- CdGa2SnO6 (#15), Bi_Sn, substituted fraction x = 1/4: HISS (remark: doubtful) calculated widest band gap in the vicinity of the Fermi level 1.423 eV
- coesite (SiO2) (#15), Ge_Si (site 1 of 2), substituted fraction x = 1/8: PBEsol calculated widest band gap in the vicinity of the Fermi level 4.971 eV, calculated E_gap (HOMO-LUMO) 4.971 eV; vs experiment: undoped SiO2 (quartz, P3121): band gap = 9.3 eV (single crystal, 298 K, indirect)
- LiAlSi2O6 (#21), Al_i^0, 40-atom simulation cell: LDA cell spin magnetic moment 1 Bohr magnetons, largest single-site spin moment (m_max) 0.344 Bohr magnetons
- Cu3Au-type VPt3, Nb_Pt, substituted fraction x = 1/24: MACE-MPA-0 (machine-learned potential) substitution energy -0.34 eV